Computed values

compound; symmetry; case; theory; remark; highest phonon wavenumber at q = 0 (without LO–TO splitting) [cm⁻¹]
cubic PdCu4As; No. 216; -; PBEsol; without LO-TO splitting; 364
Zr2InN MAX phase; -; -0.75% [0001] uniaxial strain; r2SCAN; without LO-TO splitting; 505
monoclinic K2AcLaO4; No. 10; -; r2SCAN; without LO-TO splitting; 455
HfZrNi4B4; Cmmm; +1.2% shear strain between [001] and [010]; PBEsol; without LO-TO splitting; 705
monoclinic SrOBr; No. 12; under 3 GPa pressure; rVV10; without LO-TO splitting; 744
monoclinic Al7Sn3; No. 12; -; r2SCAN; without LO-TO splitting; 248
Zn3S2Te; P63mc; -; PET-OMAD-S (machine-learned potential); without LO-TO splitting; 330
Bi2ScO4F; C2/m; on the lattice of Bi2TlO4F; r²SCAN+D3(BJ)-ATM; without LO-TO splitting; 505
tetragonal Ag2CdZrS4; No. 121; -; PBEsol; without LO-TO splitting; 357
triclinic Zn2GeSiSbP3; No. 1; at the lattice parameters of Zn2SnSiSbP3; PBEsol; without LO-TO splitting; 418
cubic Mn2CoSn; No. 216; -2.4% [111] uniaxial strain; MACE-MPA-0 (machine-learned potential); without LO-TO splitting; 228
monoclinic Sn2HfTe6; No. 12; at the lattice parameters of Sn2TiTe6; r²SCAN+rVV10; without LO-TO splitting; 179
Fe2Pt3Ni; C2/m; -; PET-OMat-S (machine-learned potential); without LO-TO splitting; 255
trigonal W4S5Se3; No. 156; under 1.5 GPa pressure; HSE06+D3(BJ); without LO-TO splitting; 467
RbKAg2Se2; P4mm; -; vdW-DF-C09; without LO-TO splitting; 151
trigonal ZrSn2S4Se2; No. 156; +1.5% [11-20] uniaxial strain; rVV10; without LO-TO splitting; 317
orthorhombic HfPtSi; No. 62; -; PET-OMAD-S (machine-learned potential); without LO-TO splitting; 381
Ag2ZnGa; Cmmm; -; r2SCAN; without LO-TO splitting; 177
rhombohedral Mg2Hg2ZnS5; No. 160; (11-20)-plane biaxial strain: -2.25%, cell clamped out of plane; r2SCAN; without LO-TO splitting; 416
tetragonal CsCd2GaSe4; No. 121; -; r²SCAN+D3(BJ)-ATM; without LO-TO splitting; 252
monoclinic TlHfS2Cl; No. 11; -3% [010] uniaxial strain; r2SCAN; without LO-TO splitting; 341
tetragonal Ti4WC4; No. 87; -; GFN1-xTB (tight binding); without LO-TO splitting; 648
tetragonal Cs2SeI4; No. 139; at the lattice parameters of Cs2TeI4; HISS; without LO-TO splitting; 129
orthorhombic Ru4NiPdAl4; No. 38; -1.5% [001] uniaxial strain; PBEsol; without LO-TO splitting; 370